Simulation summary

Task: estimate the RS-DDH result for BeNaAgSiSe4 in I-4, No. 82.
Answer: calculated smallest direct gap 2.846 eV